SrCaZrPbO6 [R3], +0.8% uniaxial strain along [1-100]
functional: PBEsol
computed bandgap: 2.43 eV

As2 Ge1 S1 Te3 [R3m, No. 160]
functional: rVV10
remark: without LO-TO splitting
highest optical phonon frequency at Γ: 211 cm-1

Cu2 Hg1 In2 S1 Se4 [Cm, No. 8]
functional: PBEsol
computed bandgap: 0.00 eV

ordered Ga0.5Al0.5N [R3m, No. 160], biaxially strained by +2.4% in the (0001) plane
functional: DD-r²SCANH
computed bandgap: 4.19 eV

Bi1 Hf2 Sb1 Sc2 [I4mm, No. 107]
functional: PET-OMat-S (machine-learned potential)
isotropic shear modulus μ (Hill approximation): 30.87 GPa
polycrystalline Young's modulus (Hill): 82.31 GPa
elastic modulus C11: 111.6 GPa
elastic modulus C12: 72.06 GPa
elastic modulus C13: 58.33 GPa
elastic modulus C33: 140.8 GPa

CsIrS2 [R3m]
functional: MVS
direction-averaged hole mass mh (harmonic mean): 1.091 m_e

Ca1 Fe2 Si2 [I4/mmm, No. 139], -2% uniaxial strain parallel to [100]
functional: SCAN+rVV10
average volume per atom: 15.2 Å^3/atom

Ru1 Ta1 V1 W1 [F-43m, No. 216]
functional: r2SCAN
remark: doubtful
mean carrier speed at the Fermi energy: 3.036 10⁵ m/s